{"formula": "clean α-Al2O3(0001) surface", "case": "band of the torsion of CH3 bonded to Si (mixed with the motion of the slab's own bonds; the higher in wavenumber of 2 such; one mode per cell) at the reacting site after the step SiMe3Cl → SiMe3* + Cl*, cell area 1.4 nm²", "xc": "r2SCAN+rVV10", "remark": "other bonds also changed, which the equation doesn't show; the product may have lower forms; less sure, as it couples to atoms that were held", "share of the named motion in the band [%]": 61}
{"formula": "otherwise H-covered Si(110)", "case": "band of the symmetric Ga-Cl stretch of Cl bonded to Ga (mixed with the Si-Ga stretch of Ga bonded to two Cl and Si; motion of the slab's own bonds; one mode per cell) at the reacting site after the step GaCl3(g) → GaCl2* + Cl* (at two bonded surface atoms (bare Si and bare Si)), 1.3 nm² cell", "xc": "r2SCAN+rVV10", "remark": "the product may have lower forms; less sure, as it couples to atoms that were held", "share of the named motion in the band [%]": 45}
{"formula": "β-Si3N4(0001) surface terminated with 6.0 NH2 and 6.0 NH per nm²", "case": "band of the wag of NH2 bonded to Hf and Si (one mode per cell) at the reacting site before the step N-Hf(NH2)(NMe2)2* + NH3 → N-Hf(NH2)2(NMe2)* + HNMe2 (earlier: Hf(NMe2)4 binds at N-H and loses NMe2 as HNMe2, then NH3 replaces the grafted group's NMe2 with NH2, releasing HNMe2), cell area 1.5 nm²", "xc": "r2SCAN+rVV10", "share of the named motion in the band [%]": 74}
{"formula": "bare Al(111)", "case": "band of the skeletal bend at CH bonded to two C and Ru (mixed with the bend of CH bonded to two C and Ru; skeletal bend at Ru bonded to four Al and five C; the higher in wavenumber of 2 such; 2 modes per cell) at the reacting site after the step RuCp2 → Ru(C5H5)* + C5H5*, 1.1 nm² cell", "xc": "r2SCAN+rVV10", "remark": "the product may have lower forms", "share of the named motion in the band [%]": 52}
{"formula": "α-cristobalite SiO2(101) with 4.9 single silanols per nm²", "case": "band of the bend of OH bonded to Si (mixed with the Si-O stretch of OH bonded to Si; motion of the slab's own bonds; one mode per cell) at the reacting site before the step O-H* + Hf(MeCp)2Me(OMe) → O-Hf(MeCp)Me(OMe)* + MeCpH, 1.6 nm² cell", "xc": "r2SCAN+rVV10", "share of the named motion in the band [%]": 61}
{"formula": "Ir(111), with a quarter layer of O in fcc hollows (2×2)", "case": "band of the skeletal bend at CH bonded to two C and Ru (mixed with the bend of CH bonded to two C and Ru; skeletal bend at Ru bonded to 10 C; the higher in wavenumber of 2 such; one mode per cell) at the reacting site after the step RuCp2 → C10H9Ru* + H* (RuCp2 dissociates at a C-H bond of a ring), 1.0 nm² cell", "xc": "r2SCAN+rVV10", "remark": "the product may have lower forms", "share of the named motion in the band [%]": 49}
{"formula": "amorphous HfO2 surface model (OH coverage = 6.7 nm⁻²)", "case": "band of the bend of OH bonded to two Hf (the 4th highest in wavenumber of 4 such; one mode per cell) at the reacting site after the step O-H* + MoO2Cl2 → O-MoO2Cl* + HCl, cell area 1.2 nm²", "xc": "r2SCAN+rVV10", "remark": "one small patch, and a learned potential made the glass; the product may have lower forms", "share of the named motion in the band [%]": 73}
{"formula": "amorphous InGaZnO4 surface model (OH coverage = 6.9 nm⁻²)", "case": "band of the bend of OH bonded to Ga and In (mixed with the bend of OH bonded to Ga; the lower in wavenumber of 2 such; one mode per cell) at the reacting site after the step O-AlCl2* + H2O → O-AlCl(OH)* + HCl (earlier: AlCl3 monomer binds at O-H and loses Cl as HCl), cell area 1.2 nm²", "xc": "r2SCAN+rVV10", "remark": "one small patch, and a learned potential made the glass; noisy force constants; the product may have lower forms", "share of the named motion in the band [%]": 68}